Computed values

1. aqueous-phase [Sc(C$_2$O$_4$)(H$_2$O)$_5$]+, capped trigonal prismatic, singlet, ligand bound by 2 carboxyl O; ligand, in any protonation state: oxalate: B3LYP-D4/C-PCM with 12 explicit outer waters average bond distance between Sc and the carboxyl O of the ligand 2.162 angstrom, average Sc–OH₂ bond length 2.196 angstrom, count of donated hydrogen bonds to outer-sphere water 8, count of accepted hydrogen bonds from outer-sphere water 3
2. aqueous-phase [Sc(C$_4$H$_4$O$_6$)(H$_2$O)$_4$]+, pentagonal bipyramidal, singlet, ligand bound by 1 alcohol OH and 2 carboxyl O, protonated at alcohol O and coordinated alcohol O; ligand, in any protonation state: L-tartrate: B3LYP-D4/C-PCM with 12 explicit outer waters average bond distance between Sc and the carboxyl O of the ligand 2.131 angstrom, mean bond length from Sc to the ligand's alcohol OH 2.278 Å, average Sc–OH₂ bond length 2.195 angstrom, count of donated hydrogen bonds to outer-sphere water 7, count of accepted hydrogen bonds from outer-sphere water 4